Computed values

rev-vdW-DF2//r2SCAN+rVV10 predicts that the reaction O-Ge(OEt)3* + H2O → O-Ge(OH)(OEt)2* + EtOH (co-reactant's ligand exchange; following O-H* + Ge(OEt)4 → O-Ge(OEt)3* + EtOH; the grafted Ge is bonded to one O of the surface) on OH-terminated α-cristobalite SiO$_{2}$(101) with 4.9 OH nm⁻² as single silanols (simulation box cross-sectional area: 1.63 nm2) (remark: r2SCAN+rVV10 missed its lab check on barriers; a higher saddle may lie on the way) has a reaction barrier with respect to the adsorbed initial state of 0.87 eV, an energy of the transition state with respect to the infinitely separated reactants of 0.15 eV, a reverse barrier from the adsorbed products of 0.60 eV and an overall barrier E$_{b}$ (biggest climb from any state to a downstream state, up to and including desorption) of 1.10 eV.
rev-vdW-DF2//r2SCAN+rVV10 gives the etch step (*Si)(*SiH)SiF2 + HF(g) + NH3(g) → (*Si)SiF3 + *SiH2 + NH3(g) (HF breaking the Si-Si chain bond, with NH3 as the proton's relay; once the site has reacted with 1 HF) on H-terminated Si(110) (one H per surface Si atom) (simulation box with 1.25 nm² in-plane area) (remark: r2SCAN+rVV10 missed its lab check on barriers) an activation energy E$_{a}$ with respect to the adsorbed reactant state of 0.87 eV.
rev-vdW-DF2//r2SCAN+rVV10 predicts that the etch step HCl(g) → Cl (on 3 Au) + H (on 1 Au) (HCl breaking its H-Cl bond) on clean Au(111) slab (periodic surface cell, 1.16 nm² in area) (remark: not checked against measurements) has an energy barrier from the adsorbed state of 0.61 eV, an E$_{TS}$ relative to the separated reactants of 0.42 eV, a reverse reaction barrier of 0.28 eV and an overall barrier height, max(E$_{j}$ − E$_{i}$) for state j after state i of 0.61 eV.
HSE06-D3(BJ)//r2SCAN+rVV10 gives the etch step (*As)2(*AsBr)InBr → the surface without it + InBr(g) (InBr leaving; once the site has reacted with 1 Br2) on clean In$_{0.5}$Ga$_{0.5}$As(110) (periodic surface cell, 1.46 nm² in area) (remark: not checked against measurements; it's only for a move to another site; the alloy is an ordered stand-in; the saddle may be that of another motion) a kinetic barrier of 2.38 eV, a reverse barrier from the adsorbed products of 0.76 eV and a largest cumulative energy rise from any state to a later one on the reaction and desorption pathway of 3.01 eV.
HSE06-D3(BJ)//r2SCAN+rVV10 predicts that the reaction O-H* + VO(OiPr)3 → O-VO(OiPr)2* + iPrOH (first ligand exchange) on hydroxylated α-Al$_{2}$O$_{3}$(0001) surface (15.3 bridging OH nm⁻²) (slab model with a 1.37 nm² lateral cell) (remark: r2SCAN+rVV10 missed its lab check on barriers) has an energy barrier measured from the adsorbed state of 1.16 eV, a TS energy vs. separated reactants of -0.48 eV, a reverse barrier from the adsorbed products of 0.55 eV and a max(E$_{j}$ − E$_{i}$) over all states i and later states j of the reaction path, including the desorbed state of 1.16 eV.
RPBE//r2SCAN+rVV10 gives the reaction H2Se(g) → SeH* + H* (dissociative adsorption; SeH goes to the Ga atom and H to the Sb atom) at two bonded surface atoms (bare Ga and bare Sb) on bare GaSb(110) (slab model with a 1.58 nm² lateral cell) (remark: r2SCAN+rVV10 missed its lab check on barriers) an energy barrier measured from the adsorbed state of 0.81 eV, a TS energy vs. separated reactants of 0.59 eV and an E$_{a}$,rev of 0.95 eV.
rev-vdW-DF2//r2SCAN+rVV10 predicts that the reaction NMe2* + H* → HNMe2 (ligand's removal by adsorbed hydrogen; following HNMe2 → NMe2* + H*) on clean (111) surface of Pt (slab model with a 1.07 nm² lateral cell) (remark: not checked against measurements; its electronic state is in doubt) has a ΔE‡ of 0.49 eV, a reverse barrier from the adsorbed products of 1.20 eV and a max(E$_{j}$ − E$_{i}$) over all states i and later states j of the reaction path, including the desorbed state of 1.44 eV.
ωB97M-V//r2SCAN+rVV10 with a CCSD(T) cluster correction predicts that the reaction SiH2Cl* + H* → SiH2* + HCl(g) (elimination from an adsorbed fragment; the group's Cl leaves with the other site's H, and its Si atom bonds to that site) at an atom of a step's edge and a top atom bonded to it (C-SiH2Cl and Si-H) on otherwise H-terminated 4H-SiC(0001) with bilayer steps (slab model with a 2.62 nm² lateral cell) (remark: not checked against measurements; the reference surface relaxed to a lower form) has a ΔE‡ of 3.22 eV.
r2SCAN+rVV10 gives the reaction Si-N + CH3OH → Si-OCH3 + H-N of one molecule with one Si-N bond in Si$_{28}$B$_{24}$N$_{54}$C$_{8}$H$_{10}$ model of amorphous SiBCN with 8 at.% hydrogen (for the bond with the lowest-lying transition state identified) (remark: barely checked against measurements; the glass is a bond-switching model; this glass's gap and easiest reactions may be those of defects; probably about 0.2 eV too low, to judge by coupled cluster on molecules) a ΔE‡ relative to the molecule's lowest minimum beside the bond of 0.43 eV.
HSE06-D3(BJ)//r2SCAN+rVV10 predicts that the reaction H* + H* → H2(g) (recombinative desorption) at two top atoms that face each other across a trough (In-H and P-H) on InP (110) surface, otherwise clean (slab model with a 1.47 nm² lateral cell) (remark: r2SCAN+rVV10 missed its lab check on barriers) has a ΔE‡ of 0.82 eV and a reverse barrier from the adsorbed products of 0.95 eV.
RPBE//r2SCAN+rVV10 predicts that the etch step (*Ge)SiF3 → *GeF + SiF2(g) (SiF2 leaving) on H-terminated Ge(111) (one H per surface Ge atom) (simulation box with 1.25 nm² in-plane area) (remark: r2SCAN+rVV10 missed its lab check on barriers; the saddle may be that of another motion) has an E$_{act}$ of 2.35 eV, a reverse barrier from the adsorbed products of -0.01 eV and a max(E$_{later}$ − E$_{earlier}$) over all pairs of states on the reaction pathway, desorption included of 2.36 eV.
HSE06-D3(BJ)//r2SCAN+rVV10 gives the etch step (*Ge)2GeH2 → the surface without it + GeH2(g) (GeH2 leaving; once the site has reacted with 1 H2) on hydrogen-passivated Si$_{0.5}$Ge$_{0.5}$(100)-2×1 surface with a single H bonded to every dimer atom (simulation box with 1.22 nm² in-plane area) (remark: r2SCAN+rVV10 missed its lab check on barriers; no saddle was found; one random arrangement of the alloy) an E$_{act}$ of 4.17 eV.
RPBE//r2SCAN+rVV10 predicts that the etch step (*C)2(*CH)CH + H2O(g) → (*C)2(*CH)C(OH) + H2(g) (H2O replacing H) on diamond(100)-(2×1), with one H on each dimer atom (simulation box with 1.01 nm² in-plane area) (remark: r2SCAN+rVV10 missed its lab check on barriers) has an activation energy E$_{a}$ with respect to the adsorbed reactant state of 4.35 eV, an E$_{TS}$ (relative to separated reactants) of 4.41 eV, a reverse barrier from the adsorbed products of 3.33 eV and a max(E$_{later}$ − E$_{earlier}$) over all pairs of states on the reaction pathway, desorption included of 4.41 eV.
r2SCAN+rVV10 gives the ligand transfer F* + NbCl5 → Cl* + NbFCl4, which hands Cl to the added Zr atom (originally bonded to 6 F) on β-ZrF$_{4}$(100) plus one ZrF$_{4}$ formula unit (periodic surface cell, 1.54 nm² in area) (remark: this method missed its lab check on barriers; a higher saddle may lie on the way; a lower path may exist) an energy barrier from the adsorbed state of 0.44 eV, an E$_{TS}$ relative to the separated reactants of -0.72 eV, a reverse barrier from the adsorbed products of 0.47 eV and a largest cumulative energy rise from any state to a later one on the reaction and desorption pathway of 1.22 eV.
r2SCAN+rVV10 gives the etch step *NiBr + *Br → NiBr2(g) (the Ni is an adatom, and takes Br from the terrace) on Ni(111) with a terrace Br density of 1.2 per nm² (periodic surface cell, 0.83 nm² in area) (remark: not checked against measurements; a higher saddle may lie on the way) a kinetic barrier of 0.09 eV and a reverse barrier from the adsorbed products of 0.19 eV.
RPBE//r2SCAN+rVV10 gives the ligand transfer F* + Al(NMe2)3 → NMe2* + AlF(NMe2)2, which hands NMe2 to a top Li atom (originally bonded to 5 F) on LiF surface with (100) orientation (periodic surface cell, 1.18 nm² in area) (remark: r2SCAN+rVV10 missed its lab check on barriers; a higher saddle may lie on the way; a lower path may exist; a surface atom is also pulled from its site; the saddle may be that of another motion) an energy barrier from the adsorbed state of 2.17 eV, an E$_{TS}$ relative to the separated reactants of 2.37 eV and a reverse barrier from the adsorbed products of 0.62 eV.